Computed values

gas-phase dissociative ionization e⁻ + PH2(SMe) → PH(SMe) + H⁺ + 2 e⁻
functional: ωB97M-V//ωB97X-D3(BJ)
remark: not checked against measurements
0 K thermochemical threshold energy: 16.61 eV

bare Co(0001) slab, reaction Ru(EtCp)2 → Ru(EtCp)* + EtCp* (Ru(EtCp)2 = bis(ethylcyclopentadienyl)ruthenium), supercell area 0.84 nm², p_gas = 10 Pa
functional: transition-state theory on optB88-vdW//r2SCAN+rVV10
remark: r2SCAN+rVV10 missed its lab check on sticking probabilities; a higher saddle may lie on the way; a lower, reacted state exists; crowded by its periodic images; the product can fall back, so it assumes a further step that takes 1 s
log10 of the net rate per site in s⁻¹ at 150 °C, for this reaction in the absence of competing ones: 4.0
log10 of the net rate per site in s⁻¹ at 250 °C, for this reaction in the absence of competing ones: 3.5
log10 of the net rate per site in s⁻¹ at 350 °C, for this reaction in the absence of competing ones: 2.7
log10 of the net rate per site in s⁻¹ at 450 °C, for this reaction in the absence of competing ones: 1.0